formula & symmetry & case & method & remark & result \\
\hline
amorphous In-Ga-Zn oxide (In:Ga:Zn = 2:1:1) & - & Ga atom (bonded to 4 O; 2.76 Å from the defect) at an O vacancy (charge 0; the missing O was bonded to 2 Ga and 1 Zn; nearest metals Ga at 1.4 Å, Ga at 1.5 Å, Zn at 2.1 Å, Ga at 2.8 Å and Ga at 3.7 Å) & r²SCAN & such values missed their lab check; a learned potential made the glass & ⁷¹Ga quadrupolar coupling constant C_Q 15.5 MHz; asymmetry parameter η of the electric field gradient tensor 0.89 \\
excess Mg atom in non-crystalline MgSiO$_{3}$ & - & cell average, taking the minimum-energy configuration from each cell & HSE06 on r²SCAN geometries & not checked against measurements; a learned potential made the glass; a charge between them is left out, as it didn't stay on the guest & (2+/0) transition level above the valence band 4.02 eV \\
In-Ga-Zn oxide (amorphous, 1:3:6 metal atomic ratio) & - & O atom (bonded to 1 In, 1 Ga and 2 Zn at 1.81 to 2.34 Å), defect-free quenched configuration #4 & LAK on r²SCAN geometries & such values missed their lab check; a learned potential made the glass & ¹⁷O quadrupole coupling constant (C_Q) -3.43 MHz \\
Si3Ge (P-4m2) with As on 1.56% of the Ge sites (1.9×10²⁰ cm⁻³) & - & ordered alloy, periodic array of neutral dopants, at the undoped r2SCAN lattice, no spin-orbit coupling & TASK on r²SCAN geometries & the same calculation in HSE06 missed its lab check; the sampled k-points may miss some valleys & optical effective mass of the undoped host with the same number of electrons added in a jellium background 0.445 m₀; unscreened plasma frequency of the undoped host with the same number of electrons in a jellium background 0.764 eV \\
adsorbed CH$_{3}$CHCH on silicon-terminated MoSi$_{2}$(10$\bar{1}$1) (hexagonal polymorph) & - & - & rev-vdW-DF2 & - & Bader charge on the adsorbate (net) -0.84 e; adsorbate-induced work function change, one adsorbate per 1.07 nm² -0.53 eV; top harmonic vibrational frequency of the adsorbed species 3045 1/cm \\
cubic diamond (C) & - & substitutional Pt dopant, q = -1, S = 3/2, without phonon–carrier scattering, n$_{def}$ = 1×10²⁰ cm⁻³ & r²SCAN + T-matrix and Boltzmann transport & this method missed its lab check on dopants that give free carriers; leaves out scattering by the defect's spin or reorientation & lattice thermal conductivity κ$_{L}$ at 200 K 479 W/(m·K); lattice thermal conductivity κ$_{L}$ at 400 K 430 W/(m·K); lattice thermal conductivity κ$_{L}$ at 600 K 393 W/(m·K) \\
cubic Si & No. 227 & pure shear stress on the (001) plane in the [100] direction & r²SCAN & - & relative volume change at 1.4% shear strain 0.0 %; relative volume change at 3.5% shear strain 0.0 %; relative volume change at 7% shear strain 0.0 %; relative volume change at 10.5% shear strain -0.1 %; relative volume change at 14% shear strain -0.3 %; relative volume change at 17.5% shear strain -0.8 % \\
reaction Ru(CH2CHCHCH2)(PhEt)(g) + 24 H2O(g) → Ru(s) + 12 CO2(g) + 32 H2(g) & - & PhEt: ethylbenzene & ωB97M(2) with measured sublimation enthalpies & the same calculation in ωB97M-V missed its lab check & Δ$_{r}$H(298 K) 9.38 eV \\
Ge–H bond cleavage by H2O in the GeH$_{2}$(SiH$_{3}$)–H cluster model of SiGe in aqueous solution & - & 3 additional explicit water molecules, pure water, direct pathway without an adduct & r²SCAN-D4/SMD//B3LYP-D4 & this method missed its lab check; ωB97M-V's barriers for Ge and SiGe are far above those from measured etch rates & maximum Gibbs energy rise from the reactants or any minimum to a later transition state at 25 °C 168.0 kJ mol⁻¹; log10 of the pseudo-first-order Eyring rate constant per bond in s⁻¹ at 25 °C in pure water -16.6 \\
low-density a-InGaZnO$_{4}$ model with ρ = 5.53 g·cm⁻³ & - & In atom (with a share of the trapped electrons; neighbours O at 2.10, 2.15, 2.18, 2.47 and 2.50 Å; nearest metal Zn at 2.94 Å; 4.96 Å from the defect) at interstitial H (charge -1; as a hydroxyl; nearest metals Zn at 2.5 Å, Ga at 2.6 Å, In at 2.7 Å, Zn at 2.8 Å and Ga at 3.0 Å) & HSE06 on r²SCAN geometries & such values missed their lab check, which had only other elements; a learned potential made the glass; the structure isn't a minimum in HSE06; metals trap two of the electrons, and in HSE06 such forms are almost never as stable as charge +1; includes a lasting rearrangement of the glass & C_Q (e²qQ/h) of ¹¹⁵In -181 MHz; asymmetry parameter η of the electric field gradient tensor 0.89 \\
uncoated Cu$_{2}$O(111) substrate & - & ordered monolayer of the thiol C12H23F3S (R-SH → RS* + H*, R = 12,12,12-trifluorododecyl, H* on a surface anion) & optB88-vdW on rev-vdW-DF2 geometries & not checked against measurements; a non-stoichiometric surface may be more stable; a small difference, which magnifies errors; at one density or more, includes a rearrangement of the surface & ΔE$_{rxn}$ per additional molecule for a coverage change from 2.15 to 3.23 nm⁻² (exothermic if negative) -2.7 eV \\
CH$_{2}$N* → HCN* + H* on the N-terminated ε-TaN(10$\bar{1}$1) surface & - & - & r²SCAN+rVV10//rev-vdW-DF2 & the same calculation in rev-vdW-DF2 missed its lab check & activation energy (E$_{a}$) relative to the adsorbed reactant state 0.68 eV \\
tetragonal (P42/nmc) Hf0.5Zr0.5O2 with La on 12.5% of the cation sites and compensating vacancies on 3.12% of the O sites & - & clamped to the polar phase's (111) plane at +2% biaxial strain, in its own lowest orientation, one quasi-random Hf14Zr14La4O62 cell & r²SCAN+rVV10 & the tetragonal cell is distorted, and is tetragonal only on average & cell volume normalized per cation site 35.22 Å^3; average biaxial film stress σ$_{f}$ (compressive negative) 3.9 GPa \\
second transition state in the aqueous cleavage of the Al-O bond of [Al(OH)3-OSi(OH)3]⁻ (a cluster model of a silicate of Al) by HF2⁻ & - & 3 further explicit waters, etchant at 1 mol/L, a path on which the metal first binds the new group; at this point: Al-F forms & ωB97M-V/SMD//B3LYP-D4 & continuum solvation is poor at so high a charge & Wiberg bond index of the Al–O bond to the leaving group 0.55; intrinsic atomic orbital (IAO) charge on the Al center 1.49 e; partial charge on the leaving oxygen from intrinsic atomic orbital analysis -1.08 e; WBI of the forming Al–F bond 0.14 \\
elementary step CH$_{3}$* + O* → CH$_{2}$* + OH* on W(110) & - & - & r²SCAN+rVV10//rev-vdW-DF2 & the same calculation in rev-vdW-DF2 missed its lab check & transition-state energy relative to the separately adsorbed reactants 1.47 eV \\
4H-SiC & - & Al–H defect pair (Al$_\text{Si}$–H$_\text{i}$), 4H polytype, charge 0, Cs symmetry, local vibrational mode: the highest of 4, mainly a stretch of C-H & RPBE at r²SCAN's lattice & rough, as the stretch pulls hard on its neighbours & harmonic wavenumber ν̃ 2800 1/cm \\